{"compound": "metallic rhodium (Rh)", "space_group": "Fd-3m", "method": "DFT-PBE", "density [g/cm³]": 11.32, "mean distance to the nearest neighbour [Å]": 2.666, "lattice constant a [Å]": 7.130, "mean distance from the Rh site to its first shell of neighbours [Å]": 2.788, "experiment": "Rh (fcc, Fm-3m): density = 12.4 g/cm³ (293 K)"}